Calculated properties

| compound | space group | method | interband part of Im ε(ω) at a photon energy of 0.5 eV | interband part of Im ε(ω) at a photon energy of 0.75 eV | interband part of Im ε(ω) at a photon energy of 1 eV | interband part of Im ε(ω) at a photon energy of 1.25 eV | interband part of Im ε(ω) at a photon energy of 1.5 eV | interband part of Im ε(ω) at a photon energy of 2 eV |
|---|---|---|---|---|---|---|---|---|
| AuNa$_2$ | I4/mcm | DFT-r2SCAN | 4.1 | 11 | 23 | 13 | 8.0 | 2.6 |